With r2SCAN meta-GGA, we obtain for a neutral B interstitial in delta-Pd2Al3 in P-3m1 (30-atom cell) a maximum displacement of a host atom from its unrelaxed position of 0.264 Å.
With DFT (PBE), we obtain for a neutral O interstitial (O_i) in trigonal YbMg2Bi2 in P-3m1, no. 164 (under -1.2% of biaxial strain in the (0001) plane, 30-atom cell) a maximum displacement of a host atom from its unrelaxed position of 0.794 Å.
With DFT (PBE), we obtain for a neutral Si vacancy (4-fold site) in Si2CGe in Pmn21 (32-atom cell) a maximum displacement of a host atom from its unrelaxed position of 0.725 Å.
Calculations on a neutral N interstitial (N_i) in rhombohedral CoPd in R-3m, no. 166 (32-atom cell) with DFT (PBEsol) yield a maximum displacement of a host atom from its unrelaxed position of 0.138 Å.